optB88-vdW gives NaCl-type neodymium nitride a formation enthalpy of -1.59 eV/atom. When it is measured, the formation enthalpy is -73 kcal/mol (NaCl type). HSEsol predicts that spinel CuV2S4 has a formation enthalpy of -1.05 eV/atom. r2SCAN+D4 predicts that BaTe4O9 (No. 15) has a formation enthalpy of -1.50 eV/atom. GGA-PBE gives Ag5IO6 (R-3c) a formation enthalpy of -0.14 eV/atom. MACE-MPA-0 (a learned potential that was trained on PBE), at its own relaxed structure and not DFT's gives rock-salt ZrC (Fm-3m) a formation enthalpy of -0.81 eV/atom. Measurements on it find a formation enthalpy of -196.65 kJ/mol (298 K). r²SCAN gives TlCl (Pm-3m) a formation enthalpy of -1.18 eV/atom. Measurements on TlCl (Pm-3m) find a formation enthalpy of -204.1 kJ/mol (298 K). GGA-PBEsol predicts that scheelite-type strontium molybdate (No. 88) has a formation enthalpy of -2.61 eV/atom. In the lab, it shows a formation enthalpy of -370 kcal/mol (298 K). optB88-vdW predicts that marcasite-type chromium diantimonide has a formation enthalpy of 0.07 eV/atom. PBE+D3 gives Ru3Sn7 (No. 229) a formation enthalpy of -0.23 eV/atom. vdW-DF-cx predicts that CeRu2Si2 (No. 139) has a formation enthalpy of -0.84 eV/atom. HSE gives arsenic pentoxide (No. 19) a formation enthalpy of -1.14 eV/atom. Experiment gives it a formation enthalpy of -918 kJ/mol (298 K). rev-vdW-DF2 gives BaIn2O4 (P21/c) a formation enthalpy of -2.04 eV/atom.